Computed values

Crystal	Symmetry	Case	Functional	Remark	Formation energy [eV]
monoclinic ordered GeS₀.₄Se₀.₄Te₀.₂	Cm	neutral Ge vacancy defect (next to 1 S, 3 Se and 2 Te), 30-atom simulation cell, with respect to the elemental phases	PBEsol	-	0.5
cubic SrYAl₄	F4̄3m	neutral Sr vacancy defect, 24-atom simulation cell, with respect to the elemental phases	PBEsol	-	1.7
Ga2AlPSb2	I-4m2	neutral Ga-on-Sb antisite, 30-atom cell, from the pure elements	r2SCAN+D3(BJ)-ATM	doubtful: it includes the strain energy of another functional's geometry	1.8
tetragonal Mg₂Pt₉Ga	P4/mmm	neutral Pt vacancy defect (site 2 of 4), 24-atom simulation cell, with respect to the elemental phases	r2SCAN	-	1.4